Computed values

compound  symmetry  system  method  calculated electronic band gap [eV]
ordered Ba₀.₅Sr₀.₅PbTe₂  P2/m  -  RS-DDH  2.06
Sr2ZrPt3Sb4  P-4m2  +2.4% biaxial strain in the (001) plane  HSE12s+SOC  0.00
BaYSb  I4/mmm  on the lattice of BaYBi  PBEsol  0.00
Bi₂Te₃O₁₀  C2/c  -  WC  2.61